DFT results

CoBr2Cl (Cmcm) | rev-vdW-DF2 | crystal density 4.417 g/cm^3 | ⟨d_NN⟩ 2.316 Å | length of lattice vector a 10.87 Å | unit cell dimension b 6.062 Å | c-axis length 5.800 Å | average bond length from Cl to its 2 closest atoms 2.234 Å
GaInAsN (Pmm2) | DFT-PBEsol | crystal density 6.118 g/cm^3 | ⟨d_NN⟩ 2.163 Å | average bond length from N to its 4 closest atoms 2.112 Å | average bond length from As to its 4 closest atoms 2.534 Å
TiSiCSn (P3m1) | DFT-PBE | crystal density 4.693 g/cm^3 | ⟨d_NN⟩ 2.226 Å | length of lattice vector a 3.366 Å | c-axis length 14.91 Å | average bond length from Ti to its 3 closest atoms 2.651 Å
TiScN2 (P4/mmm) | DFT-PBEsol | crystal density 4.941 g/cm^3 | ⟨d_NN⟩ 2.158 Å | average bond length from Ti to its 6 closest atoms 2.165 Å | average bond length from Sc to its 6 closest atoms 2.165 Å
SnTiSrBaO6 (Pmmm) | DFT-PBEsol | crystal density 6.226 g/cm^3 | ⟨d_NN⟩ 2.148 Å | length of lattice vector a 4.030 Å | unit cell dimension b 5.669 Å | c-axis length 5.691 Å | average bond length from Ti to its 6 closest atoms 1.975 Å
AuAgK4As2 (C2/m) | DFT-PBEsol | crystal density 4.403 g/cm^3 | ⟨d_NN⟩ 2.935 Å | length of lattice vector a 7.709 Å | unit cell dimension b 9.929 Å | c-axis length 6.022 Å | β angle of the conventional unit cell 90.46 deg
Te5Se (C2) | r2SCAN+D3(BJ) | crystal density 6.023 g/cm^3 | ⟨d_NN⟩ 2.738 Å | length of lattice vector a 13.78 Å | unit cell dimension b 4.488 Å | c-axis length 7.628 Å | β angle of the conventional unit cell 123.0 deg
Cd6SeSTe4 (Cm) | DFT-r2SCAN | crystal density 5.538 g/cm^3 | ⟨d_NN⟩ 2.699 Å | length of lattice vector a 19.58 Å | unit cell dimension b 4.513 Å | c-axis length 9.039 Å | β angle of the conventional unit cell 103.3 deg
V2AlGaO6 (R3) | DFT-PBEsol | crystal density 5.143 g/cm^3 | ⟨d_NN⟩ 1.905 Å | length of lattice vector a 4.907 Å | c-axis length 13.69 Å | average bond length from Al to its 6 closest atoms 1.921 Å | average bond length from Ga to its 6 closest atoms 2.002 Å
MoHfO5 (Pmc2_1) | DFT-PBEsol | crystal density 4.828 g/cm^3 | ⟨d_NN⟩ 1.833 Å | length of lattice vector a 3.486 Å | unit cell dimension b 11.76 Å | c-axis length 5.949 Å | average bond length from Mo to its 4 closest atoms 1.797 Å
Pt3SiGe (Cmcm) | DFT-PBEsol | crystal density 14.71 g/cm^3 | ⟨d_NN⟩ 2.492 Å | length of lattice vector a 3.441 Å | unit cell dimension b 12.02 Å | c-axis length 7.494 Å | average bond length from Ge to its 7 closest atoms 2.619 Å
HgCdTe2 (P-4m2) | DFT-PBE | crystal density 6.447 g/cm^3 | ⟨d_NN⟩ 2.872 Å | average bond length from Hg to its 4 closest atoms 2.881 Å | average bond length from Cd to its 4 closest atoms 2.869 Å
Sn4InSb3Se10 (Pm) | DFT-PBEsol | crystal density 5.928 g/cm^3 | ⟨d_NN⟩ 2.762 Å | length of lattice vector a 9.138 Å | unit cell dimension b 5.822 Å | c-axis length 9.187 Å | β angle of the conventional unit cell 90.41 deg
SnIn (P4/mmm) | DFT-PBE | crystal density 6.981 g/cm^3 | ⟨d_NN⟩ 3.311 Å | average bond length from In to its 12 closest atoms 3.404 Å | average bond length from Sn to its 12 closest atoms 3.404 Å
Mo2WGeSi5 (Cm) | DFT-PBEsol | crystal density 7.991 g/cm^3 | ⟨d_NN⟩ 2.598 Å | length of lattice vector a 8.515 Å | unit cell dimension b 3.215 Å | c-axis length 9.652 Å | β angle of the conventional unit cell 112.2 deg
Re2NbTa2Sc (Cm) | DFT-PBE | crystal density 13.29 g/cm^3 | ⟨d_NN⟩ 2.800 Å | length of lattice vector a 9.284 Å | unit cell dimension b 5.295 Å | c-axis length 5.485 Å | β angle of the conventional unit cell 126.0 deg
Pb2Cs2I5Br (I4/mmm) | DFT-r2SCAN | crystal density 4.693 g/cm^3 | ⟨d_NN⟩ 3.359 Å | length of lattice vector a 8.972 Å | c-axis length 12.26 Å | average bond length from Br to its 2 closest atoms 2.971 Å | average bond length from I to its 2 closest atoms 3.171 Å
ZnHg2Te2S (Cm) | DFT-PBE | crystal density 6.792 g/cm^3 | ⟨d_NN⟩ 2.554 Å | length of lattice vector a 14.61 Å | unit cell dimension b 4.443 Å | c-axis length 6.258 Å | β angle of the conventional unit cell 114.9 deg
Sc2Ge4InGaTe10 (P3m1) | rVV10 | crystal density 5.690 g/cm^3 | ⟨d_NN⟩ 2.910 Å | length of lattice vector a 4.232 Å | c-axis length 34.63 Å | average bond length from In to its 3 closest atoms 2.882 Å | average bond length from Ga to its 3 closest atoms 2.766 Å
HfSi2GeO8 (P-1) | DFT-PBE | crystal density 6.250 g/cm^3 | ⟨d_NN⟩ 1.832 Å | length of lattice vector a 4.482 Å | unit cell dimension b 5.283 Å | c-axis length 5.287 Å | average bond length from Hf to its 6 closest atoms 2.066 Å
Na8Ti3SnO12 (C2) | DFT-PBEsol | crystal density 3.929 g/cm^3 | ⟨d_NN⟩ 2.084 Å | length of lattice vector a 5.368 Å | unit cell dimension b 9.306 Å | c-axis length 10.96 Å | β angle of the conventional unit cell 99.81 deg
Zn3Sn2MgS3Se3 (P31m) | DFT-PBE | crystal density 4.197 g/cm^3 | ⟨d_NN⟩ 2.506 Å | length of lattice vector a 6.859 Å | c-axis length 7.681 Å | average bond length from Mg to its 4 closest atoms 2.613 Å | average bond length from Sn to its 4 closest atoms 2.873 Å
GeC3Si12 (R3) | DFT-PBE | crystal density 3.101 g/cm^3 | ⟨d_NN⟩ 1.996 Å | length of lattice vector a 8.577 Å | c-axis length 11.24 Å | average bond length from Ge to its 4 closest atoms 2.263 Å | average bond length from C to its 4 closest atoms 1.915 Å
Sn3Si5GeC9 (P31m) | DFT-PBEsol | crystal density 5.067 g/cm^3 | ⟨d_NN⟩ 1.928 Å | length of lattice vector a 5.649 Å | c-axis length 8.032 Å | average bond length from Si to its 4 closest atoms 1.940 Å | average bond length from Ge to its 4 closest atoms 2.020 Å
SnZrC2 (P-4m2) | DFT-PBEsol | crystal density 6.014 g/cm^3 | ⟨d_NN⟩ 2.184 Å | average bond length from Zr to its 4 closest atoms 2.179 Å | average bond length from Sn to its 4 closest atoms 2.199 Å
In5Ta3 (Im-3m) | DFT-PBEsol | crystal density 11.82 g/cm^3 | ⟨d_NN⟩ 2.943 Å | length of lattice vector a 6.796 Å | average bond length from Ta to its 8 closest atoms 2.943 Å | average bond length from In to its 8 closest atoms 2.943 Å
IrCo2Mn3Ge6 (Cmmm) | DFT-PBEsol | crystal density 8.663 g/cm^3 | ⟨d_NN⟩ 2.449 Å | length of lattice vector a 5.019 Å | unit cell dimension b 8.837 Å | c-axis length 7.872 Å | average bond length from Co to its 10 closest atoms 2.484 Å
InBiS3 (Cm) | r2SCAN+D3(BJ) | crystal density 5.710 g/cm^3 | ⟨d_NN⟩ 2.582 Å | length of lattice vector a 13.66 Å | unit cell dimension b 3.709 Å | c-axis length 9.645 Å | β angle of the conventional unit cell 91.40 deg
Ga4CdMgO8 (F-43m) | DFT-PBEsol | crystal density 5.856 g/cm^3 | ⟨d_NN⟩ 2.009 Å | length of lattice vector a 8.511 Å | average bond length from Mg to its 4 closest atoms 2.017 Å | average bond length from Cd to its 4 closest atoms 2.104 Å
InZr3CN3 (P4/mmm) | DFT-PBEsol | crystal density 7.469 g/cm^3 | ⟨d_NN⟩ 2.279 Å | average bond length from In to its 6 closest atoms 2.308 Å | average bond length from Zr to its 6 closest atoms 2.308 Å
vacancy-ordered double perovskite rubidium hexachlorostannate (Fm-3m) | DFT-PBEsol | crystal density 3.235 g/cm^3 | ⟨d_NN⟩ 2.696 Å | length of lattice vector a 10.10 Å | average bond length from Rb to its 12 closest atoms 3.573 Å [observed: a = 10.12 Å (K2PtCl6 type (J11))]
ZrHfSi2O8 (I-4m2) | DFT (LDA) | crystal density 5.935 g/cm^3 | ⟨d_NN⟩ 1.700 Å | length of lattice vector a 6.545 Å | c-axis length 5.929 Å | average bond length from Zr to its 8 closest atoms 2.178 Å | average bond length from Hf to its 8 closest atoms 2.167 Å